Calculations on Ti on B's site in cubic BAs in F-43m with DD-RSH-CAM yield a nearest-neighbour distance dNN of Ti (neighbour: B), charge 0 of 2.21 angstrom, an off-center distance of the Ti dopant, charge state 0 of 1.89 angstrom, a nearest-neighbour distance dNN of Ti (neighbour: B), charge -1 of 2.17 angstrom and an off-center distance of the Ti dopant, charge state -1 of 1.99 angstrom.